Crystal; Symmetry; System; Theory; Remark; Result
cubic Ge (germanium); Fd-3m; C replacing Ge at the 90° Lomer dislocation, Burgers vector 1/2⟨110⟩, line along ⟨110⟩, glide plane (001), core structure: 5/7 ring, one defect per 16.1 Å of line; dielectric-dependent r2SCAN hybrid on r2SCAN geometries; "the same calculation in r2SCAN missed its lab check in Si; an electronic state is unsure; the crystal between the cell's cores is strongly sheared"; E_b to the dislocation (q = 0, E_b > 0 attractive) 1.62 eV
α-cristobalite SiO2(101), θ(F) = 4.9 nm⁻²; -; ligand transfer F* + ZrCl4 → Cl* + ZrFCl3, which hands Cl to a top Si atom (originally bonded to 3 O and 1 F), cell area 1.63 nm²; r2SCAN+rVV10; not checked against measurements; "ΔE_ads before reaction (negative if bound) -0.47 eV; reaction energy from the separated reactants to the separated products 0.34 eV; ΔE from separated reactants to adsorbed products, prior to desorption -0.18 eV; product desorption energy 0.52 eV"
reaction Mo((CH3)3CN)2(N(CH3)2)2* + O* → Mo(CH3C(CH2)(CH3)N)((CH3)3CN)(N(CH3)2)2* + OH* on Mo(321) precovered with 7.8 O per nm²; -; A = 1.67 nm²; RPBE//rev-vdW-DF2; "the layer rearranges into a higher form than its reference, and a lower one may exist; it may split as it lands"; E_act vs. separately adsorbed reactants 1.64 eV
hexagonal MoC (molybdenum monocarbide); P-6m2; zirconium dopant on a molybdenum site; optB86b-vdW on r2SCAN geometries; not checked against measurements; dissolution energy of Zr with elemental bulk Zr and Mo as reference states 0.75 eV
unmodified AlN (10-10) surface; -; ordered monolayer of the carboxylic acid C12H25NO2 (R-COOH → RCOO* + H*, R = 11-aminoundecyl, H* on a surface anion), packing density 2.59 molecules/nm², 2 per supercell; r2SCAN+rVV10 on rev-vdW-DF2 geometries; "this kind of calculation missed its lab check; such changes were mostly too negative"; work function shift ΔΦ on coating (vacuum-level step, excluding band bending) -1.43 eV
bare W(110) surface; -; C atom (bonded to 2 H and 2 C) of intact adsorbed butanal, adsorbate coverage of 0.88 per nm²; PBEsol ΔSCF on r2SCAN+rVV10 geometries; not checked against measurements; core-level C 1s binding-energy shift (relative to C bonded to 2 H and 2 C in gaseous butanal, 1.52 and 1.52 Å from its heavy neighbours, after adding the adsorbate-free surface's work function) -1.00 eV
adsorbate-free β-Ga2O3(010); -; etch step CHF3(g) → CF2 (near the surface, with no covalent bond to it) + F (on 2 Ga) + H (on 1 O) (CHF3 breaking its C-F bond), in-plane cell area of 1.37 nm²; HSE06-D3(BJ)//r2SCAN+rVV10; "other bonds change too; the surface is metastable, as it has a lower form"; calculated E_g of the thin slab at the TS, surface states included 3.07 eV
clean iridium (111) surface; -; ordered monolayer of the carboxylic acid C13H23F3O2 (R-COOH → RCOO* + ½ H2, R = 12,12,12-trifluorododecyl); r2SCAN+rVV10 on rev-vdW-DF2 geometries; this kind of calculation missed its lab check; most favourable monolayer density in terms of energy per molecule (of 3.14, 3.93 and 4.49) 4.49 molecules/nm²
diamond cubic elemental silicon; Fd-3m; aluminum–selenium complex (Al_Si–Se_Si), charge 0, spin 1/2, about C3v symmetry, nucleus: Se with 3 Si at 2.50 to 2.51 Å and 1 Al at 2.55 Å, part of the defect, 2.5 Å from the atom with the most spin; HSE06; probably depends on the cell's size; "spin density integrated over the atom's Voronoi cell 0.037 electrons; s-orbital spin population in the atom's PAW sphere 0.040 electrons; PAW-sphere p spin population of the atom -0.015 electrons; d-projected spin magnetization within the atom's PAW sphere 0.002 electrons"
MgZnSe2; P-4m2; Si on Se's site, an ordered alloy; DD-RSH-CAM; -; "(2+/0) charge transition level above the VBM 1.51 eV; (2+/0) charge transition level below the CBM 2.24 eV; (0/1−) charge transition level above the VBM 2.28 eV; (0/1−) charge transition level below the CBM 1.47 eV; (1−/2−) charge transition level above the VBM 3.40 eV; (1−/2−) charge transition level below the CBM 0.35 eV"
polar orthorhombic (Pca21) ZrO2; -; (101) film at +2% biaxial strain, uniform polarization reversal with oxygen crossing the cation planes, through Pbcm; PBEsol; "the same calculation in r2SCAN+rVV10 missed its lab check; real films switch at far lower fields"; "intrinsic coercive field for forward switching, from the steepest slope of the energy path 16.3 MV/cm; intrinsic switching field from the maximum slope of the energy path, backward 16.2 MV/cm"
gaseous Te(OiPr)2; -; name: diisopropoxotellurium; r2SCAN-D4//ωB97X-D3(BJ); not checked against measurements; "first vertical ionization energy 7.77 eV; adiabatic ionization potential 7.38 eV; adiabatic electron affinity E_ea 1.35 eV; vertical detachment energy (VDE) of the anion 2.60 eV"
6-atom rhenium nucleus on the clean RuAl(110) surface; -; energetically preferred flat adsorption geometry; PBEsol; -; "shortest intracluster Re–Re distance 2.31 Å; d_min(Ru_surf) 2.39 Å; q_B(cluster) -1.23 e; total Hirshfeld spin moment of the cluster 0.0 μB; cluster adhesion energy referenced to the unrelaxed gas-phase cluster in its supported shape (positive means bound) 21.30 eV"
all-amorphous HfO2-on-InGaZn4O7 stack; -; "O atom (bonded to 1 Ga at 1.88 Å, 2 Zn at 1.97 to 2.02 Å and 1 Hf at 2.30 Å; 2.6 Å from the defect's centre; 0.8 Å into the amorphous InGaZn4O7 from the interface) at an O vacancy with added F (charge +1; 1.8 Å into the amorphous HfO2 from the interface) in a stack"; PBEsol ΔSCF on HSE06 geometries; "atoms' shifts narrowly missed their lab check; one small model of the interface"; "O 1s CLS vs. the same atom with the defect absent 0.27 eV; O 1s binding-energy shift excluding final-state screening, vs. the same atom with no defect 0.26 eV; O 1s ΔBE, final-state part (with defect minus without, same atom) 0.01 eV"
layer of SiO2 on top of Si3N4; -; "Si atom (bonded to 4 N at 1.64 to 1.84 Å; 1.6 Å from the defect's centre; 3.9 Å into the amorphous Si3N4 from the interface) at an N dangling bond (backed by two Si) (charge -1; 4.4 Å into the amorphous Si3N4 from the interface) in a stack"; HSE06 ΔSCF; "atoms' shifts narrowly missed their lab check; one small model of the interface; the frozen core made Si's shifts 12% too large in test molecules"; Si 2p CLS vs. the same atom with the defect absent -1.38 eV
hexagonal Ru (elemental ruthenium); P6_3/mmc; (0001) cleavage with Pb replacing Ru atoms at the fracture plane, 1 Pb per 4 primitive in-plane unit cells (planar density 3.95 × 10¹⁴ cm⁻²), electrically neutral cell, fracture plane between layers initially 2.13 Å apart; r2SCAN; r2SCAN probably overstates the clean faces' magnetism; "unrelaxed separation energy at an opening displacement of 2.2 Å 3.924 J m⁻²; energy per unit area to pull the two halves far apart without relaxation 4.286 J m⁻²"
amorphous As2Se3; -; one CH4 molecule, at one cell's bottleneck, centred 2.2 Å from the nearest atom of the undisturbed glass, closest contact H to As 2.57 Å, at the transition state; r2SCAN+rVV10; "a learned potential made the glass; one of the path's saddles is unconfirmed, so the barrier may be too low; a lower path may be missing"; "13th largest harmonic wavenumber of the guest species with the host immobilized 230 1/cm; 14th largest harmonic wavenumber of the guest species with the host immobilized 160 1/cm"
amorphous In-Ga oxide (In:Ga = 2:1); -; "Ga atom (bonded to 4 O; to 5 O without the defect; 2.07 Å from the defect) at an O vacancy holding one H (charge -1; as H on metal; the missing O was bonded to 3 In and 1 Ga; nearest metals In at 1.9 Å, Ga at 2.1 Å, In at 2.1 Å, In at 2.6 Å and In at 3.3 Å)"; r2SCAN; "such values missed their lab check; a learned potential made the glass; the structure isn't a minimum in HSE06; it may ionize in a larger cell; metals trap two of the electrons, and in HSE06 such forms are almost never as stable as charge +1"; "⁷¹Ga QCC (C_Q) 19.7 MHz; asymmetry parameter η of the electric field gradient tensor 0.49"
orthorhombic diantimony triselenide; -; cadmium dopant on an antimony site, 4c site, 6-fold coordinated by selenium, average site–Se distance 2.95 Å; r2SCAN+rVV10; -; "nearest-neighbour Cd–Se distance, charge state +1 2.68 Å; displacement of Cd from the lattice site in charge state +1 0.79 Å; nearest-neighbour Cd–Se distance, charge state -1 2.67 Å; displacement of Cd from the lattice site in charge state -1 0.63 Å"
surface reaction RhH(CO)4(ads) → RhH(CO)3(ads) + CO(ads) on NH-covered Rh(111) (6.0 NH per nm²); -; A = 1.01 nm²; harmonic transition-state theory on rev-vdW-DF2; "this method missed its lab check on clean surfaces' barriers; a bond is so stretched that an adsorbate may be little more than its pieces; the layer rearranges into a higher form than its reference, and a lower one may exist; an adsorbed state may be short-lived; it may split as it lands; no saddle, as the path falls straight to the products; may be too fast, as any rise to the separated fragments isn't counted"; "log10 k_fwd (s⁻¹) at 200 °C 12.1; log10 k_fwd (s⁻¹) at 300 °C 12.2; log10 k_fwd (s⁻¹) at 400 °C 12.3"
amorphous phase of In-Ga-Zn-O with 1:4:1 cation stoichiometry; -; "O atom (bonded to 1 In and 3 Ga; 2.68 Å from the defect) at an O vacancy (charge 0; the missing O was bonded to 2 Ga; nearest metals Ga at 1.7 Å, Ga at 1.7 Å, Zn at 2.7 Å, Ga at 2.9 Å and Zn at 3.1 Å)"; r2SCAN; "such values missed their lab check; a learned potential made the glass"; "electric quadrupole coupling constant C_Q of the O-17 nucleus 3.67 MHz; asymmetry parameter η of the electric field gradient tensor 0.84"
the aqueous equilibrium [Y(SO4)(H2O)7]⁺ ⇌ [Y(SO4)(OH)(H2O)6] + H⁺; -; ligand, in any protonation state: sulfate; ωB97M-V/SMD//B3LYP-D4 with no outer waters and a literature proton hydration energy; "this method missed its lab check; the method's mean absolute error on like measurements is 4.1 log units"; "pKa (25 °C) 8.3; standard reaction Gibbs energy at 25 °C 47.2 kJ/mol"
rock-salt magnesium monoxide; -; aluminum–lithium complex (Al_Mg–Li_Mg), ground-state configuration in each charge state; HSE06; not checked against measurements; "change in defect formation energy at -1.5% volumetric strain under hydrostatic deformation, charge state 0 -78 meV; change in defect formation energy at +1.5% volumetric strain under hydrostatic deformation, charge state 0 73 meV; change in defect formation energy at -2% biaxial strain in the (001) plane, most favorable orientation, charge state 0 -184 meV; change in defect formation energy at +2% biaxial strain in the (001) plane, most favorable orientation, charge state 0 101 meV; E_form(ε = -1%) − E_form(ε = 0), uniaxial σ ∥ [110], q = 0, lowest-energy orientation -44 meV; E_form(ε = +1%) − E_form(ε = 0), uniaxial σ ∥ [110], q = 0, lowest-energy orientation 27 meV"
Al3Sc; Pm-3m; L12 structure, in compression along [100], other stresses relaxed; r2SCAN; -; "true compressive stress at 11% compression 19.1 GPa; true compressive stress at 11.4% compression 19.4 GPa; true compressive stress at 12% compression 19.0 GPa; true compressive stress at 14% compression 12.7 GPa"